Simulation summary

Calculations on BeHg3S4 in P-43m with PBEsol+D3(BJ) yield a computed smallest direct gap of 0.517 eV. With MS1, we obtain for GaH$_{6}$Li$_{3}$ in C2/m a computed smallest direct gap of 3.131 eV. Calculations on InLuS$_{3}$ in Cmc2$_{1}$ with HSE06+D3(BJ) yield a computed smallest direct gap of 2.949 eV. Calculations on As$_{4}$GeSTe$_{6}$ in P-3m1 with hybrid DFT (HSE06) yield a computed smallest direct gap of 0.587 eV. With hybrid DFT (HSE06), we obtain for Cd$_{3}$MgSSe$_{3}$ in P3m1 ((0001) biaxial strain, ε = -3%) a computed smallest direct gap of 1.909 eV, an energy relative to the unstrained cell of 14.51 meV/atom and a mean in-plane stress, positive in tension of -2.794 GPa. Calculations on Cs2Zn2BiP in P-6m2 with r2SCAN0 yield a computed smallest direct gap of 0.548 eV. In experiments on CdCu2S4Si (Pmn21), the band gap is 2.45 eV (orthorhombic). Calculations on wurtz-stannite CdCu$_{2}$S$_{4}$Si with PBEsol0 yield a computed smallest direct gap of 2.979 eV. Calculations on O$_{9}$Sc$_{4}$Sr$_{3}$ in R3 (lattice fixed to that of Sr$_{3}$Lu$_{4}$O$_{9}$) with DFT (r2SCAN) yield a computed smallest direct gap of 4.021 eV.